- CaK<sub>2</sub>S<sub>4</sub>Sn<sub>2</sub> in C2/m: r2SCAN atomic volume 30.9 Å^3/atom
- AlBaFSi(100) surface in P4/nmm, thickness t = 12.6 Å: HSE12+SOC VBM depth below vacuum 3.43 eV
- MgRh<sub>6</sub>Si<sub>4</sub> in P-6m2, neutral rhodium monovacancy (VRh) (4-fold site), supercell of 33 atoms: r2SCAN mean radial displacement of the defect's first coordination shell (positive outward) 0.028 angstrom, largest displacement of a host atom 0.096 angstrom
- Ir<sub>3</sub>Mg<sub>2</sub>Ta<sub>2</sub> in R-3m: r2SCAN-L density of states within about 0.4 eV of the Fermi energy 0.377 states/eV per atom
- Al<sub>5</sub>Ge in Cmmm, neutral germanium monovacancy (VGe), supercell of 36 atoms: PBEsol density of states within about 0.4 eV of the Fermi energy 0.418 states/eV per atom
- H<sub>6</sub>HfK<sub>2</sub>(10-10) surface in P-62m, thickness t = 21.7 Å: r2SCAN electron affinity (EA) 0.32 eV
- BaGa<sub>2</sub>Ir in P6<sub>3</sub>/mmc: HSE06 density of states within about 0.4 eV of the Fermi energy 0.564 states/eV per atom
- Fe<sub>2</sub>MnNi<sub>4</sub>Pt in Amm2: PBEsol atomic volume 11.5 Å^3/atom
- CaCu2GeS4 in I-42m, (100) surface, 11.6 Å film: r2SCAN+rVV10 surface energy γ 0.80 J m-2
- Ta2SnO6 in C2/m, (010) surface, 3.8 Å film: r2SCAN calculated lowest direct bandgap 2.228 eV
- AlAu<sub>5</sub>Mg<sub>4</sub> in P4/mmm, neutral aluminum monovacancy (VAl), supercell of 40 atoms: r2SCAN mean radial displacement of the defect's first coordination shell (positive outward) -0.097 angstrom, largest displacement of a host atom 0.132 angstrom
- CN<sub>4</sub>Ti<sub>3</sub>V<sub>2</sub> in I4mm, neutral nitrogen monovacancy (v<sub>N</sub>) (site 2 of 4), 50 atoms per supercell, pure elements as reference: PBEsol formation enthalpy 2.47 eV
- AlCa<sub>3</sub>Na<sub>3</sub>Sb<sub>4</sub> in P6<sub>3</sub>mc, lutetium substituting for calcium (LuCa), 1/12 substitution: DD-r2SCANH calculated largest E<sub>g</sub> near the Fermi energy 0.550 eV, maximum site-projected spin moment 0.100 μB
- BGaP<sub>2</sub> in P-4m2, neutral hydrogen interstitial defect (H<sub>i</sub>), supercell of 32 atoms: r2SCAN total magnetization of the cell 1 μB, maximum site-projected spin moment 0.292 μB
- As<sub>3</sub>BiS<sub>6</sub> in P2<sub>1</sub>/m, tellurium substituting for sulfur (TeS) (site 1 of 6), 1/24 substitution: rVV10 ΔE<sub>sub</sub> 0.37 eV
- AsBaF(001) surface in Cmcm, thickness t = 4.3 Å: r2SCAN+SOC density of states within about 0.2 eV of the Fermi energy 0.998 states/eV per atom